{"formula": "oxygen vacancy with 2 incorporated hydrogen atoms near the interface of amorphous SiO2 on amorphous InGaZnO4", "case": "depth in a-InGaZnO4 = 6.4 Å, relative to interface 1", "xc": "TASK", "remark": "one site in one model; a metastable level in HSE06; the glass itself may hold the carrier; the passivant doesn't stay bonded at the defect; an unsure charge correction; its depth differs with its charge; the same calculation in HSE06 missed its lab check", "E(+3/+2) − EV, with EV of amorphous InGaZnO4 [eV]": 0.47}